{"compound": "Zn2SeTe", "space_group": "P3m1", "system": "-2.4% uniaxial strain along [0001]", "method": "Stillinger-Weber (force field)", "mean atomic volume [Å³ per atom]": 25.3}
{"compound": "Ga3P2N", "system": "freestanding sheet", "method": "HSE06@PBE", "calculated E_gap [eV]": 2.17}
{"compound": "SrGaAl2Si", "space_group": "P-3m1", "system": "-1% uniaxial strain along [1-100]", "method": "GGA-PBE", "mean atomic volume [Å³ per atom]": 23.5}
{"compound": "ZrGeS3Se", "space_group": "P3m1", "method": "PBE+D3(BJ)", "DOS within ~0.2 eV of E_F [states/eV per atom]": 0.109}